Computed values

EuNi2P4 (space group Fddd)
functional: DFT (r2SCAN)
europium 5d density of states at the Fermi energy per eV per europium atom: 0.21
europium 4f density of states at the Fermi energy per eV per europium atom: 0.59
nickel 3d density of states at the Fermi energy per eV per nickel atom: 0.47
phosphorus 3p density of states at the Fermi energy per eV per phosphorus atom: 0.22

Na4AuTl (space group Fmmm)
functional: DFT (r2SCAN)
gold 5d density of states at the Fermi energy per eV per gold atom: 0.036
thallium 6s density of states at the Fermi energy per eV per thallium atom: 0.047
thallium 6p density of states at the Fermi energy per eV per thallium atom: 0.98

Sc3Ag2Zn7 (space group R-3m)
functional: DFT (r2SCAN)
scandium 3d density of states at the Fermi energy per eV per scandium atom: 1.52
silver 4d density of states at the Fermi energy per eV per silver atom: 0.048
zinc 3d density of states at the Fermi energy per eV per zinc atom: 0.013

Sc8CP3S3 (space group R-3m)
functional: DFT (r2SCAN)
scandium 3d density of states at the Fermi energy per eV per scandium atom: 0.78
carbon 2p density of states at the Fermi energy per eV per carbon atom: 0.030
phosphorus 3p density of states at the Fermi energy per eV per phosphorus atom: 0.077
sulfur 3p density of states at the Fermi energy per eV per sulfur atom: 0.064

MgGaBi2 (space group P4/mmm)
functional: r2SCAN+rVV10
gallium 4s density of states at the Fermi energy per eV per gallium atom: 0.18
gallium 4p density of states at the Fermi energy per eV per gallium atom: 0.30
bismuth 6s density of states at the Fermi energy per eV per bismuth atom: 0.029
bismuth 6p density of states at the Fermi energy per eV per bismuth atom: 0.66

Sc4SiN3 (space group P63/mmc)
functional: DFT (r2SCAN)
scandium 3d density of states at the Fermi energy per eV per scandium atom: 0.21
silicon 3p density of states at the Fermi energy per eV per silicon atom: 0.17
nitrogen 2p density of states at the Fermi energy per eV per nitrogen atom: 0.012

Mn2Pt6B (space group Fm-3m)
functional: DFT (r2SCAN)
manganese 3d density of states at the Fermi energy per eV per manganese atom: 0.11
platinum 5d density of states at the Fermi energy per eV per platinum atom: 0.45
boron 2p density of states at the Fermi energy per eV per boron atom: 0.15

MgHf4Zr5 (space group P4/mmm)
functional: DFT (r2SCAN)
hafnium 5d density of states at the Fermi energy per eV per hafnium atom: 0.89
zirconium 4d density of states at the Fermi energy per eV per zirconium atom: 1.15

Y3Ru4Si12 (space group Cmce)
functional: DFT (r2SCAN)
yttrium 4d density of states at the Fermi energy per eV per yttrium atom: 0.30
ruthenium 4d density of states at the Fermi energy per eV per ruthenium atom: 0.29
silicon 3p density of states at the Fermi energy per eV per silicon atom: 0.11

TiVMoGa (space group F-43m)
functional: DFT (r2SCAN)
titanium 3d density of states at the Fermi energy per eV per titanium atom: 0.73
vanadium 3d density of states at the Fermi energy per eV per vanadium atom: 0.50
molybdenum 4d density of states at the Fermi energy per eV per molybdenum atom: 0.23
gallium 4s density of states at the Fermi energy per eV per gallium atom: 0.036
gallium 4p density of states at the Fermi energy per eV per gallium atom: 0.060

Ba9Mg4H (space group I4/m)
functional: DFT (r2SCAN)
barium 5d density of states at the Fermi energy per eV per barium atom: 0.93
hydrogen 1s density of states at the Fermi energy per eV per hydrogen atom: 0.016

ZrTiSnC (space group P-3m1)
functional: DFT (r2SCAN)
zirconium 4d density of states at the Fermi energy per eV per zirconium atom: 0.61
titanium 3d density of states at the Fermi energy per eV per titanium atom: 0.68
tin 5s density of states at the Fermi energy per eV per tin atom: 0.019
tin 5p density of states at the Fermi energy per eV per tin atom: 0.20
carbon 2p density of states at the Fermi energy per eV per carbon atom: 0.049

Sc3NbAl8 (space group R3m)
functional: DFT (r2SCAN)
scandium 3d density of states at the Fermi energy per eV per scandium atom: 0.75
niobium 4d density of states at the Fermi energy per eV per niobium atom: 1.05
aluminum 3p density of states at the Fermi energy per eV per aluminum atom: 0.11

Sr3Mg4Ga4 (space group Immm)
functional: DFT (r2SCAN)
strontium 4d density of states at the Fermi energy per eV per strontium atom: 0.68
gallium 4s density of states at the Fermi energy per eV per gallium atom: 0.017
gallium 4p density of states at the Fermi energy per eV per gallium atom: 1.02

Sc4CuZn2Ga (space group R-3m)
functional: DFT (r2SCAN)
scandium 3d density of states at the Fermi energy per eV per scandium atom: 0.98
copper 3d density of states at the Fermi energy per eV per copper atom: 0.16
zinc 3d density of states at the Fermi energy per eV per zinc atom: 0.016
gallium 4s density of states at the Fermi energy per eV per gallium atom: 0.009
gallium 4p density of states at the Fermi energy per eV per gallium atom: 0.23

cerium tetraboride (space group P4/mbm)
functional: DFT (r2SCAN)
cerium 5d density of states at the Fermi energy per eV per cerium atom: 0.28
cerium 4f density of states at the Fermi energy per eV per cerium atom: 2.09
boron 2p density of states at the Fermi energy per eV per boron atom: 0.097